| Formula | Case | Theory | Remark | Result |
|---|---|---|---|---|
| pristine (101) facet of anatase TiO2 | surface Ti atom (bonded to 5 O, and to Cl of the adsorbate; 0.7 Å below the adsorbate-free surface's top heavy atom; one of 2 alike) beside intact adsorbed TaCl5, coverage 0.86 per nm² | HSE06 ΔSCF on r2SCAN+rVV10 geometries | its lab check passed, but had no case like this; less sure, as electrons probably drifted into a level that the hole pulls down; less sure for a transition metal in a compound | binding energy offset of the titanium 2p3/2 photoemission peak from the substrate's own peak -0.13 eV |
| TiN(111) with a full NH adlayer extending the nitrogen sublattice | surface Ti atom (bonded to 3 N, and to 2 F of the adsorbate; 1.0 Å above the adsorbate-free surface's top heavy atom) beside reacted F2 (split into 2 × F (on Ti)), coverage 1.08 per nm² | r2SCAN ΔSCF on r2SCAN+rVV10 geometries | its lab check passed, but had no case like this; an idealized termination; other products may be lower | binding energy offset of the titanium 2p3/2 photoemission peak from the substrate's own peak 1.56 eV; Ti 2p3/2 core-level shift excluding final-state screening, relative to the same line of the substrate 0.90 eV; Ti 2p3/2 core-level shift from the substrate line (final-state part only) 0.66 eV |
| clean α-Al2O3(0001) | Ti atom (bonded to 4 I, and to 3 O of the surface) of intact adsorbed TiI4, coverage 0.73 per nm² | HSE06 ΔSCF on r2SCAN+rVV10 geometries | not checked against measurements; partly dissociated, with a bond stretched by over 18%; at best metastable, as a reacted form is lower; less sure, as electrons probably drifted into a level that the hole pulls down; less sure for a transition metal in a compound | core-level Ti 2p3/2 binding-energy shift (relative to Ti bonded to 4 I in gaseous titanium tetraiodide) -0.47 eV |
| clean m-ZrO2(-111) | Ti atom (bonded to 4 N, and to 2 O of the surface) of intact adsorbed Ti(NMe2)4, coverage 0.75 per nm² | r2SCAN ΔSCF on r2SCAN+rVV10 geometries | not checked against measurements; less sure for a transition metal in a compound | core-level Ti 2p3/2 binding-energy shift (relative to Ti bonded to 4 N in gaseous Ti(NMe2)4) 0.84 eV; initial-state part of the Ti 2p3/2 shift (relative to Ti bonded to 4 N in gaseous Ti(NMe2)4) 1.92 eV; final-state (screening) part of the Ti 2p3/2 shift (relative to Ti bonded to 4 N in gaseous Ti(NMe2)4) -1.08 eV |